DFT results

BaSrTe2 (space group R-3m), (10-10) surface, 8.3 Å film
functional: HSE03
calculated band gap: 1.2 eV

SrZn2In (11-20) surface (space group #160), 4.4 Å film
functional: GGA-PBEsol
calculated band gap: 0.0 eV

YAlN2 (010) surface (space group #33), 10.5 Å film
functional: HSE
calculated band gap: 3.0 eV

PdSe (101) surface (space group #131), 9.5 Å film
functional: GGA-PBEsol
calculated band gap: 0.0 eV
observed: PdSe (B34, P42/m): band gap = 0.2 eV (polycrystal, thermal gap, n-type)